* ZnRhNi2 (Cmmm): r2SCAN ε′(633 nm) -12, ε″(633 nm) 19